Computed values

r²SCAN + T-matrix and Boltzmann transport run on 4H-SiC in P63mc, Ta on C's site, 4H polytype, quasi-cubic (k) C site, charge +3, Ta relaxed off the site, like an interstitial beside a vacancy, no free-carrier scattering, averaged over directions (remark: this method missed its lab check on dopants that give free carriers; the defect's scattering is probably a little low; rough, as it's largely extrapolated to long waves) finished: lattice thermal conductivity at 300 K (1e21 defects/cm³) = 28.9 W/(m K)